| formula | symmetry | system | functional | remark | result |
|---|---|---|---|---|---|
| GeTa2O6 | Cc | interstitial Ge | r2SCAN with HSE06 band edges | further charges may be stable | (2+/0) thermodynamic transition level below the conduction band edge 0.26 eV |
| AgCd2GaSe2S2 | Cm | - | r2SCAN+rVV10 | - | √⟨u²⟩ per Cartesian component for Ag at 0 K 0.058 Å; √⟨u²⟩ per Cartesian component for Cd at 0 K 0.050 Å; √⟨u²⟩ per Cartesian component for Ga at 0 K 0.047 Å; √⟨u²⟩ per Cartesian component for Se at 0 K 0.047 Å; √⟨u²⟩ per Cartesian component for S at 0 K 0.055 Å |